formula & space group & case & theory & remark & result \\
\hline
Ca3PbF8 & P4/mmm & Au_Pb, site fraction 1/4 & r²SCAN & - & total spin magnetic moment of the cell 1 μB; largest local magnetic moment (spin contribution) 0.632 μB \\
Pd2BiSb & P-6m2 & - & WC & - & calculated energy gap 0.0 eV \\
NiAs & - & (11-20) slab, around 7 angstroms thick, outermost nickel swapped out for iron & PBEsol & - & total magnetic moment per atom 0.3 Bohr magnetons per atom \\
Sr2Pb2O3S & Fmm2 & Vac_O× (site 1 of 2), 32-site supercell, all Δμ = 0 relative to the elemental phases & LDA & doubtful: it includes the strain energy of another functional's geometry & energy of formation 3.5 eV \\